First-principles data

[r2SCAN] low-density a-InGaZnO4 (ρ = 5.24 g/cm³), O atom (bonded to 2 In and 1 Zn; to 2 In and 2 Zn without the defect; 1.92 Å from the defect) at interstitial H (charge +1; as a hydroxyl; nearest metals Zn at 2.6 Å, Zn at 2.6 Å, In at 2.8 Å, In at 2.9 Å and Ga at 3.2 Å) (remark: not checked against measurements; a learned potential made the glass; without the cell's charged background, about 0.2 eV higher per unit of positive charge; with the core hole its sign may differ): O 1s XPS binding energy shift (initial-state approximation) referenced to the mean of all O sites in the defect-free film = -0.76 eV, ΔEB(O 1s, initial state) with respect to the same site in the defect-free cell = -0.31 eV